Calculated properties

1. excess fluorine atom in a-Al₆₀Ti₄₀, mean over cells, most stable site half filled in equilibrium with ideal F2 gas: PBEsol on rescaled r2SCAN geometries (remark: not checked against measurements; a learned potential made the glass) log10 gas pressure (bar, 25 °C) -108.8, log10 gas pressure (bar, 100 °C) -85.1, log10 gas pressure (bar, 400 °C) -43.3
2. hydroxyl-covered monoclinic HfO₂(1̄11) with OH densities of 2.3 nm⁻² (terminal) and 2.3 nm⁻² (bridging), surface O atom (bonded to 3 Hf, and to Ti of the adsorbate; 1.3 Å below the adsorbate-free surface's top heavy atom) beside intact adsorbed Ti(OMe)4, coverage 0.76 per nm²: r2SCAN+rVV10 (remark: a bond of the surface opens) min. O-Hf bond distance 2.23 angstrom, maximum bond distance r_max(O–Hf) 2.29 angstrom, interatomic distance of the O-Ti bond (substrate to adsorbate) 1.93 angstrom
3. InAl₃P₄ (space group P4̄3m, #215), F dopant on a P site, an ordered alloy: DFT-r2SCAN net atomic charge of F from Bader analysis, defect charge state +2 -0.97 e, net atomic charge of F from Bader analysis, defect charge state 0 -1.00 e
4. (101) facet of anatase TiO₂, fluorinated with 10.3 F per nm², reaction Ti(NMe2)* + 3 F* → Ti vacancy + TiF3(NMe2)(g) at a top Ti atom (originally bonded to 4 O and 2 F), 1.16 nm² cell: rev-vdW-DF2//r2SCAN+rVV10 (remark: not checked against measurements) E_des of the etch product 3.31 eV
5. hydroxylated β-Ga2O3(010), with 5.8 terminal OH and 5.8 bridging OH per nm², N atom (in C8H26HfN4; bonded to 2 C and Hf; one of 2 alike) of reacted Hf(NMe2)4 (turned into C8H26HfN4 (with H2 from the slab, on O)), coverage 0.73 per nm²: PBEsol ΔSCF on r2SCAN+rVV10 geometries (remark: its lab check passed, but had no case like this; other products may be lower) N 1s binding energy (referenced to the vacuum level of the adsorbate-free surface, calibrated to one measured line) 402.99 eV
6. wurtzite AlN (space group P63mc), O on N's site next to O on N's site, charge -1, spin 1/2, about C1 symmetry, nucleus: O with 3 Al at 1.80 to 1.91 Å, part of the defect, 1.91 Å from the atom with the most spin: DD-PBE0 on HSE06 geometries (remark: this charge is never the stable one) ¹⁷O Fermi contact term -9.47 MHz, axial component of the ¹⁷O hyperfine tensor, (A∥ − A_iso)/2 -5.25 MHz, quadrupolar coupling constant χ of oxygen-17 2.96 MHz, site spin magnetisation (Voronoi-cell integration) 0.027 electrons
7. polar orthorhombic (Pca21) ZrO2 with La on 6.25% of the cation sites and H on 3.12% of the anion sites, stress-free, one quasi-random Zr30La2O62H2 cell, uniform polarization reversal with the polar and spacer layers swapping roles: HSE06 on r2SCAN+rVV10 geometries (remark: not checked against measurements) energy barrier to polarisation reversal, ΔEb 54.8 meV per formula unit
8. bare Ge(100) in the p(2×2) buckled-dimer reconstruction, surface Ge atom (bonded to 3 Ge, and to C of the adsorbate; 0.5 Å below the adsorbate-free surface's top heavy atom) beside the adsorbed product of the step MgCp2 → Mg(C5H5)* + C5H5*, coverage 0.78 per nm²: r2SCAN+rVV10 (remark: the product may have lower forms) smallest bonded Ge–Ge distance 2.43 angstrom, longest Ge–Ge bond 2.53 angstrom, interatomic distance of the Ge-C bond (substrate to adsorbate) 2.23 angstrom
9. MoSe₂ (2H polytype, P63/mmc) containing 6.7×10²⁰ Os atoms per cm³ on 4.17% of its Mo lattice sites, bulk layered crystal, periodic array of neutral dopants, at the undoped r2SCAN+rVV10 lattice, site symmetry mm2, no spin-orbit coupling: HSE06 on r2SCAN+rVV10 geometries (remark: not checked against measurements; another form is close in energy, and other methods may prefer it) doping-induced shift of the lowest level of the split conduction band edge -0.090 eV, fraction of conduction-band-edge spectral weight in the lowest of the split levels 51 %, dopant-induced shift of the second-lowest CBM sublevel 0.012 eV, spectral weight of the second-lowest level formed by splitting of the conduction band edge Ec 28 %, energy shift upon doping of the third-lowest level of the split conduction band minimum 0.079 eV, third-lowest split CB-edge level spectral weight 7 %
10. aqueous Ge–Si oxidation reaction between H₂O₂ and the Ge(SiH₃)(OH)₂–SiH₃ molecular cluster model of SiGe, 6 further explicit waters, etchant at 1 mol/L, multistep oxidation: ωB97M-V/SMD//B3LYP-D4 (remark: this method missed its lab check; no saddle was found, so a constrained structure stands in for it) third-step (Ge–Si bond scission) transition-state electronic energy relative to the reactants at infinite separation 0.6 kJ/mol
11. monoclinic ZrO2 (space group P21/c), Mg on Zr's site next to Nb on Zr's site, charge -2, spin 1/2, about C1 symmetry, nucleus: O with 1 Nb at 2.01 Å and 2 Zr at 2.09 to 2.14 Å, 2.01 Å from the atom with the most spin: r2SCAN on HSE06 geometries (remark: in a test radical the isotropic part was over 25% off the all-electron value) ¹⁷O Fermi contact term 0.37 MHz, axial component of the ¹⁷O hyperfine tensor, (A∥ − A_iso)/2 -3.05 MHz
12. amorphous In-Zn-O with In:Zn = 1:3, H atom (of a hydroxyl; nearest O at 0.969 and 2.41 Å; its O has Zn at 2.03 Å (which has 4 O), Zn at 2.11 Å (3 O), Zn at 2.16 Å (4 O)) at interstitial H (charge -1; as a hydroxyl; nearest metals Zn at 2.4 Å, Zn at 2.4 Å, Zn at 2.7 Å, Zn at 2.8 Å and Zn at 2.9 Å): HSE06 on r2SCAN geometries (remark: such values missed their lab check, which had only other elements; a learned potential made the glass; it may ionize in a larger cell; metals trap two of the electrons, and in HSE06 such forms are almost never as stable as charge +1; includes a lasting rearrangement of the glass) ²H C_Q 0.300 MHz, η (EFG) 0.05